Task: estimate the r2SCAN meta-GGA result for intermetallic BaSrSn$_3$ in Cmcm.
Answer: reflectance (450 nm) 46 %, reflectance (550 nm) 39 %, reflectance (633 nm) 43 % and reflectance (650 nm) 44 %

Task: estimate the r2SCAN meta-GGA result for barium platinum zinc arsenide (Ba$_2$Pt$_4$ZnAs$_3$) in P$\bar{4}$m2.
Answer: reflectance (450 nm) 34 %, reflectance (550 nm) 49 %, reflectance (633 nm) 50 % and reflectance (650 nm) 50 %

Q: What does r2SCAN meta-GGA give for zirconium zinc arsenide (Zr$_2$ZnAs) in Amm2?
A: The reflectance (450 nm) is 43 %, the reflectance (550 nm) is 41 %, the reflectance (633 nm) is 48 % and the reflectance (650 nm) is 49 %.

Task: estimate the r2SCAN meta-GGA result for intermetallic MgTaCoRu in F$\bar{4}$3m.
Answer: reflectance (450 nm) 49 %, reflectance (550 nm) 51 %, reflectance (633 nm) 53 % and reflectance (650 nm) 52 %

Task: estimate the r2SCAN meta-GGA result for thorium americium oxide (Th$_4$AmO$_{10}$) in I4/mmm.
Answer: reflectance (450 nm) 14 %, reflectance (550 nm) 15 %, reflectance (633 nm) 14 % and reflectance (650 nm) 13 %

Task: estimate the r2SCAN meta-GGA result for BaSrRh₂Sn₂ in P4mm.
Answer: reflectance (450 nm) 44 %, reflectance (550 nm) 41 %, reflectance (633 nm) 52 % and reflectance (650 nm) 53 %

Q: What does r2SCAN meta-GGA give for Rh2NbSn in I4/mmm?
A: The reflectance (450 nm) is 55 %, the reflectance (550 nm) is 50 %, the reflectance (633 nm) is 50 % and the reflectance (650 nm) is 50 %.

Task: estimate the r2SCAN meta-GGA result for intermetallic Y$_2$PtCu in Pmc2$_1$.
Answer: reflectance (450 nm) 42 %, reflectance (550 nm) 48 %, reflectance (633 nm) 55 % and reflectance (650 nm) 58 %

Q: What does r2SCAN meta-GGA give for intermetallic ZrRuSn in P$\bar{6}$2m?
A: The reflectance (450 nm) is 52 %, the reflectance (550 nm) is 52 %, the reflectance (633 nm) is 52 % and the reflectance (650 nm) is 51 %.

Task: estimate the r2SCAN meta-GGA result for AgCu3Se3 in R-3.
Answer: reflectance (450 nm) 21 %, reflectance (550 nm) 16 %, reflectance (633 nm) 29 % and reflectance (650 nm) 34 %

Q: What does r2SCAN meta-GGA give for Sc$_6$P$_5$S in C2/m?
A: The reflectance (450 nm) is 38 %, the reflectance (550 nm) is 40 %, the reflectance (633 nm) is 38 % and the reflectance (650 nm) is 37 %.

Task: estimate the r2SCAN+rVV10 result for La$_6$Sb$_2$As$_3$Se in C2/m.
Answer: reflectance (450 nm) 35 %, reflectance (550 nm) 32 %, reflectance (633 nm) 32 % and reflectance (650 nm) 33 %

Task: estimate the r2SCAN meta-GGA result for BaAg6Ga2 in P4/mmm.
Answer: reflectance (450 nm) 65 %, reflectance (550 nm) 70 %, reflectance (633 nm) 69 % and reflectance (650 nm) 69 %

Task: estimate the r2SCAN meta-GGA result for ZrPtAl2 in Cmcm.
Answer: reflectance (450 nm) 49 %, reflectance (550 nm) 55 %, reflectance (633 nm) 55 % and reflectance (650 nm) 55 %

Task: estimate the r2SCAN meta-GGA result for titanium niobium phosphide (TiNbP) in Pnma.
Answer: reflectance (450 nm) 50 %, reflectance (550 nm) 55 %, reflectance (633 nm) 57 % and reflectance (650 nm) 57 %

Task: estimate the r2SCAN meta-GGA result for intermetallic PdPtZn$_3$Sn$_2$ in P6$_3$/mmc.
Answer: reflectance (450 nm) 59 %, reflectance (550 nm) 59 %, reflectance (633 nm) 62 % and reflectance (650 nm) 63 %